{"compound": "Sc₃CuZn₂", "space_group": "Cmmm, no. 65", "method": "r²SCAN", "states at the Fermi level [per eV per atom]": 0.73}
{"compound": "La₃Pd₅Ge", "space_group": "Imma, no. 74", "method": "r²SCAN", "electrons per atom (filled shells, Ge 4s)": 1.4, "band centre from the Fermi level (filled shells, Ge 4s) [eV]": -9.13, "electrons per atom (filled shells, Ge 4p)": 2.9, "band centre from the Fermi level (filled shells, Ge 4p) [eV]": -3.20}